DFT results

Task: estimate the r2SCAN result for a metal with a share of the trapped electrons at an O vacancy holding one H (charge -1; with two electrons trapped on metals) in amorphous indium gallium oxide with an atomic In:Ga ratio of 1:1 (remark: such values missed their lab check, which had only other elements; a learned potential made the glass; some sites may ionize in a larger cell; some sites aren't minima in HSE06; some sites include a lasting rearrangement of the glass; most sites are probably less stable than at charge +1).
Answer: mean magnitude of the ¹¹⁵In quadrupolar coupling constant C_Q over 36 sites where that atom is In 287 MHz, min abs(C_Q) for ¹¹⁵In over 36 sites where that atom is In 122 MHz, ¹¹⁵In quadrupole coupling e²qQ/h (C_Q), largest magnitude among 36 sites occupied by In 503 MHz, site-to-site variation in the absolute ¹¹⁵In quadrupole coupling constant C_Q (1σ, 36 indium sites) 88 MHz, 3-site mean of the magnitude of C_Q = eQV_zz/h for In-115 bound to 2 O 419 MHz and 9-site mean of the magnitude of C_Q = eQV_zz/h for In-115 bound to 3 O 282 MHz

Task: estimate the HSE06 on r²SCAN geometries result for a metal with a share of the trapped electrons at interstitial H (charge -1; with two electrons trapped on metals) in amorphous indium gallium oxide with an atomic In:Ga ratio of 1:5 (remark: such values missed their lab check, which had only other elements; a learned potential made the glass; some sites may ionize in a larger cell; most sites include a lasting rearrangement of the glass; most sites are probably less stable than at charge +1).
Answer: 4-site mean of the magnitude of C_Q = eQV_zz/h for In-115 bound to 5 O 288 MHz

Task: estimate the r2SCAN result for a metal with a share of the trapped electrons at an O vacancy (charge 0) in amorphous In-Ga-Zn-O (In:Ga:Zn = 2:1:2) (remark: such values missed their lab check, which had only other elements; a learned potential made the glass; some sites may ionize in a larger cell).
Answer: mean magnitude of the ¹¹⁵In quadrupolar coupling constant C_Q over 20 sites where that atom is In 202 MHz, min abs(C_Q) for ¹¹⁵In over 20 sites where that atom is In 67 MHz, ¹¹⁵In quadrupole coupling e²qQ/h (C_Q), largest magnitude among 20 sites occupied by In 368 MHz, site-to-site variation in the absolute ¹¹⁵In quadrupole coupling constant C_Q (1σ, 20 indium sites) 90 MHz, 3-site mean of the magnitude of C_Q = eQV_zz/h for In-115 bound to 3 O 313 MHz and 12-site mean of the magnitude of C_Q = eQV_zz/h for In-115 bound to 4 O 196 MHz

Task: estimate the r2SCAN result for the metal atom (of those within 4 Å) whose 1s level changes most at an O vacancy (charge +2) in glassy InGaZnO₄ (remark: such values missed their lab check, which had only other elements; a learned potential made the glass; some sites include a lasting rearrangement of the glass).
Answer: mean magnitude of the ¹¹⁵In quadrupolar coupling constant C_Q over 24 sites where that atom is In 254 MHz, min abs(C_Q) for ¹¹⁵In over 24 sites where that atom is In 139 MHz, ¹¹⁵In quadrupole coupling e²qQ/h (C_Q), largest magnitude among 24 sites occupied by In 395 MHz, site-to-site variation in the absolute ¹¹⁵In quadrupole coupling constant C_Q (1σ, 24 indium sites) 83 MHz, 9-site mean of the magnitude of C_Q = eQV_zz/h for In-115 bound to 4 O 288 MHz and 15-site mean of the magnitude of C_Q = eQV_zz/h for In-115 bound to 5 O 233 MHz

Q: What does r2SCAN give for the metal atom (of those within 4 Å) whose 1s level changes most at an O vacancy (charge +2) in amorphous indium zinc oxide with an atomic In:Zn ratio of 1:1 (remark: such values missed their lab check, which had only other elements; a learned potential made the glass; some sites aren't minima in HSE06; some sites include a lasting rearrangement of the glass)?
A: The mean magnitude of the ¹¹⁵In quadrupolar coupling constant C_Q over 15 sites where that atom is In is 271 MHz, the min abs(C_Q) for ¹¹⁵In over 15 sites where that atom is In is 173 MHz, the ¹¹⁵In quadrupole coupling e²qQ/h (C_Q), largest magnitude among 15 sites occupied by In is 397 MHz, the site-to-site variation in the absolute ¹¹⁵In quadrupole coupling constant C_Q (1σ, 15 indium sites) is 71 MHz, the 5-site mean of the magnitude of C_Q = eQV_zz/h for In-115 bound to 4 O is 295 MHz and the 8-site mean of the magnitude of C_Q = eQV_zz/h for In-115 bound to 5 O is 254 MHz.

Q: What does HSE06 on r²SCAN geometries give for the metal atom (of those within 4 Å) whose 1s level changes most at an O vacancy (charge +2) in amorphous In-Ga-Zn-O (In:Ga:Zn = 5:1:6) (remark: such values missed their lab check, which had only other elements; a learned potential made the glass; some sites aren't minima in HSE06; some sites include a lasting rearrangement of the glass)?
A: The mean magnitude of the ¹¹⁵In quadrupolar coupling constant C_Q over 14 sites where that atom is In is 307 MHz, the min abs(C_Q) for ¹¹⁵In over 14 sites where that atom is In is 78 MHz, the ¹¹⁵In quadrupole coupling e²qQ/h (C_Q), largest magnitude among 14 sites occupied by In is 626 MHz, the site-to-site variation in the absolute ¹¹⁵In quadrupole coupling constant C_Q (1σ, 14 indium sites) is 135 MHz, the 7-site mean of the magnitude of C_Q = eQV_zz/h for In-115 bound to 4 O is 356 MHz and the 6-site mean of the magnitude of C_Q = eQV_zz/h for In-115 bound to 5 O is 256 MHz.

Q: What does r2SCAN give for the nearest metal to an H on metal at interstitial H (charge -1) in amorphous indium zinc oxide with an atomic In:Zn ratio of 2:1 (remark: such values missed their lab check, which had only other elements; a learned potential made the glass; some sites aren't minima in HSE06; some sites include a lasting rearrangement of the glass; most sites probably have a lower form)?
A: The mean magnitude of the ¹¹⁵In quadrupolar coupling constant C_Q over 17 sites where that atom is In is 249 MHz, the min abs(C_Q) for ¹¹⁵In over 17 sites where that atom is In is 153 MHz, the ¹¹⁵In quadrupole coupling e²qQ/h (C_Q), largest magnitude among 17 sites occupied by In is 399 MHz, the site-to-site variation in the absolute ¹¹⁵In quadrupole coupling constant C_Q (1σ, 17 indium sites) is 74 MHz, the magnitude of the ¹¹⁵In quadrupole coupling constant C_Q (e²qQ/h), mean of 3 sites bonded to 4 O and 1 H is 271 MHz and the magnitude of the ¹¹⁵In quadrupole coupling constant C_Q (e²qQ/h), mean of 14 sites bonded to 5 O and 1 H is 244 MHz.

Q: What does LAK on r²SCAN geometries give for the nearest metal to an H on metal at an O vacancy holding two H (charge 0) in amorphous In-Ga-Zn oxide (In:Ga:Zn = 4:1:1) (remark: such values missed their lab check, which had only other elements; a learned potential made the glass; some sites include a lasting rearrangement of the glass)?
A: The mean magnitude of the ¹¹⁵In quadrupolar coupling constant C_Q over 10 sites where that atom is In is 223 MHz, the min abs(C_Q) for ¹¹⁵In over 10 sites where that atom is In is 75 MHz, the ¹¹⁵In quadrupole coupling e²qQ/h (C_Q), largest magnitude among 10 sites occupied by In is 304 MHz, the site-to-site variation in the absolute ¹¹⁵In quadrupole coupling constant C_Q (1σ, 10 indium sites) is 65 MHz, the magnitude of the ¹¹⁵In quadrupole coupling constant C_Q (e²qQ/h), mean of 4 sites bonded to 4 O and 1 H is 259 MHz and the magnitude of the ¹¹⁵In quadrupole coupling constant C_Q (e²qQ/h), mean of 5 sites bonded to 5 O and 1 H is 193 MHz.